Simulation summary

Formula  Space group  System  Functional  Remark  Result
gaseous SbF4  -  name: antimony tetrafluoride  ωB97M-V//ωB97X-D3(BJ)  -  proportion of F 2p character in the vertically ionised molecular orbital 44 %; proportion of Sb 5s character in the vertically ionised molecular orbital 35 %; proportion of Sb 5p character in the vertically ionised molecular orbital 17 %; r_rms (ionized orbital, vertical ionization) 1.7 angstrom
NiSi2  Fm-3m  free-standing 0.81 nm diameter [110] nanowire, 15 atoms per repeat, as Ni5Si10, 300 K, current along the wire  PBEsol on rescaled r²SCAN geometries  not checked against measurements; run without spin, though it may be magnetic  ballistic conductance 4.06 G₀; Sharvin conductance per unit cross section G_Sh/A 0.613 ×10¹⁵ S/m²; specific ballistic conductance (G/A) divided by its bulk value 1.05; bulk-normalized conductivity (CRTA, same τ as bulk) 0.785
gaseous Si(vinyl)3⁻  -  singlet, anion of: trivinylsilicon  ωB97X-D3(BJ)  -  ZPE 3.431 eV
zinc-blende boron phosphide  -  Al_B center, uncharged  HSE06  -  Al-P bond length (4 nearest P atoms) 2.20 angstrom; force constant k of the Al–P stretch (4 nearest P atoms) 14.8 eV/Å²
an isolated pair of neutral S and In atoms  -  lowest electronic state found, relative to the separate atoms  scalar-relativistic ωB97M-V  not checked against measurements  V(r = 0.7 Å) 509.9 eV; V(r = 0.8 Å) 304.8 eV; V(r = 0.9 Å) 186.4 eV; V(r = 1 Å) 117.9 eV; V(r = 1.1 Å) 76.58 eV; V(r = 1.2 Å) 50.28 eV
the gas-phase dissociation RhCp(CO)(PF3)⁻ → RhCp(CO) + PF3⁻  -  -  ωB97M-V//ωB97X-D3(BJ)  not checked against measurements; a ground state's spin is unsure  reaction energy for dissociation at 0 K 3.35 eV
hydroxylated monoclinic ZrO₂(1̄11) with 4.5 bridging OH nm⁻²  -  bis(ethylcyclopentadienyl)ruthenium adsorbed on a full inhibitor layer of aniline (bound by aniline + OH* → C6H6N* + H2O; 2.3 per nm²), 1.33 nm² surface unit cell  transition-state theory on HSE06-D3(BJ)//r²SCAN+rVV10  not checked against measurements; with estimated vibrations  molecular desorption activation energy from the local Arrhenius slope at 250 °C 1.00 eV; log10 of the rate coefficient for molecular desorption in s⁻¹ at 150 °C 6.3; log10 of the rate coefficient for molecular desorption in s⁻¹ at 250 °C 8.6; log10 of the rate coefficient for molecular desorption in s⁻¹ at 350 °C 10.1
gaseous Ti(vinyl)Cl3  -  name: trichloro(vinyl)titanium  ωB97X-D3(BJ)  -  Ti Hirshfeld charge 0.45 e; sum of Hirshfeld atomic charges over the vinyl group -0.06 e; Hirshfeld atomic charge of each Cl -0.13 e
a-In–Ga–Zn–O with cation ratio In:Ga:Zn = 3:1:2  -  O atom (bonded to 2 In and 2 Zn at 1.96 to 2.13 Å), quenched structure 4, no defects  r²SCAN with semicore states  such values missed their lab check; a learned potential made the glass  C_Q(¹⁷O) 0.90 MHz
an isolated pair of neutral He and Rh atoms  -  lowest electronic state found, relative to the separate atoms  scalar-relativistic LDA  not checked against measurements  V(r = 0.3 Å) 797.1 eV; V(r = 0.35 Å) 555.5 eV; V(r = 0.4 Å) 391.9 eV; V(r = 0.45 Å) 280.3 eV; V(r = 0.5 Å) 203.3 eV; V(r = 0.6 Å) 111.6 eV
Si(001)–SiO₂ interface model 2  -  O atom (bonded to 2 Si at 1.62 Å with an angle of 139°; 5.4 Å into the amorphous SiO2 from the interface) in a stack  PBEsol ΔSCF on HSE06 geometries  atoms' shifts narrowly missed their lab check; one small model of the interface  O 1s XPS peak shift towards higher binding energy from the average position inside the amorphous SiO₂ 0.09 eV; initial-state O 1s core-level shift with respect to the average line position inside the a-SiO₂ 0.04 eV; core-hole screening contribution to the O 1s shift with respect to the average line in the interior of the amorphous SiO₂ 0.05 eV
Si dangling bond (back-bonded to two Ge and one O) near the HfO₂/SiO₂/Si₀.₇₅Ge₀.₂₅(001) interface with Si₀.₇₅Ge₀.₂₅ strained to Si  -  0.4 Å into the Si0.75Ge0.25 from interface 4, the lower (001) face of Si0.75Ge0.25 against SiO2, total charge 0, reaction: among the atoms of Si-H + HCl, a step that breaks Si-H, O-H and Hf-Cl and forms Si-Cl and H-H  r²SCAN + harmonic transition-state theory  one path at one site in one model; a more direct path may be much lower; the products have a lower arrangement; only H's modes are counted, with one too many at the saddle; no tunnelling; not checked against measurements  k_r,H/k_r,D at 125 °C 1.1; k_r,H/k_r,D at 400 °C 1.0
CH₂NC on the Ni/Si-terminated NiSi(010) surface (b < a < c setting)  -  -  rev-vdW-DF2  this method missed its lab check  formation energy (gas-phase references: CH₄, NH₃, H₂) 2.70 eV
amorphous InGaZnO4 of low density (4.75 g/cm³)  -  O atom (bonded to 2 Ga and 1 Zn; 3.07 Å from the defect) at an O vacancy (charge +2; the missing O was bonded to 2 In and 1 Ga; nearest metals In at 2.1 Å, In at 2.3 Å, Ga at 2.7 Å, Ga at 3.3 Å and Ga at 3.9 Å)  r²SCAN  such values missed their lab check; a learned potential made the glass  C_Q(¹⁷O) 4.58 MHz; EFG asymmetry parameter η 0.73
diamond cubic silicon  -  B_Si–In_Si, q = -1, S = 1/2, approximately C_3v symmetry  PBEsol on HSE06 geometries  -  N↑ − N↓ summed over all B atoms 0.19 electrons; N↑ − N↓ summed over all In atoms 0.08 electrons; N↑ − N↓ summed over all Si atoms 0.73 electrons
zircon-type hafnium orthosilicate  -  N_O–Hᵢ, charge +1, spin 1/2, about C1 symmetry, nucleus: O with 1 Si at 1.63 Å and 2 Hf at 2.14 to 2.30 Å, 2.5 Å from the atom with the most spin  DD-PBE0 on HSE06 geometries  this charge is never the stable one  isotropic ¹⁷O HFCC -21.7 MHz; ¹⁷O anisotropic HFCC A_aniso (A∥ = A_iso + 2A_aniso) -14.6 MHz; ¹⁷O NQCC -2.37 MHz; Voronoi atomic spin population ρ 0.082 electrons